First-principles data

## Sc4BiAs2 (P21/m), neutral Sc vacancy (3-fold site), 28-atom cell
r2SCAN results
mean density of states in a window of roughly ±0.4 eV centred on EF: 0.531 states/eV per atom

## TiCuGeSi (P4/nmm), neutral Si-on-Cu antisite, 32-atom cell
LDA results
mean density of states in a window of roughly ±0.4 eV centred on EF: 0.311 states/eV per atom

## Ti-Ga compound Ti5Ga11 (P4mm, #99), titanium-site niobium (site 5 of 5), 20% Nb
HISS results
mean density of states in a window of roughly ±0.4 eV centred on EF: 0.242 states/eV per atom

## SSb3Sc5 (P63/mcm, #193), scandium-site indium (8-fold site), 5% In
MS0 results
mean density of states in a window of roughly ±0.4 eV centred on EF: 0.647 states/eV per atom